CdZn2Te3 in C2221, neutral Te vacancy (next to 2 Cd and 2 Zn), 24-atom cell, from the pure elements
functional: r2SCAN+rVV10
E$_{form}$: 2.8 eV